{"compound": "ordered Ge0.2Si0.8C", "space_group": "I-4", "system": "on the lattice of SnSi4C5", "method": "PBEsol", "hole mass (harmonic mean over directions) [m_e]": 0.449}